First-principles data

Crystal	Symmetry	Method	Volume [Å³/atom]
ordered Ga₀.₇₅Al₀.₂₅N	I-42m, No. 121	r²SCAN	11.1